Computed values

1. Pt$_{3}$PdNi$_{2}$Sb$_{6}$ (space group R-3): LDA (VWN) (remark: doubtful: it includes the strain energy of another functional's geometry) ΔE$_{mix}$ vs. P-3m1 NiPtSb$_{2}$ and P-3m1 PdPtSb$_{2}$ 9.627 meV atom⁻¹